Simulation summary

With r2SCAN meta-GGA, we obtain for Al4Mo [Cm] a shear elastic modulus of 81 GPa and a modulus of elasticity in tension of 197 GPa. With r2SCAN meta-GGA, we obtain for AlPtCr [P6_3/mmc] a shear elastic modulus of 62 GPa and a modulus of elasticity in tension of 166 GPa.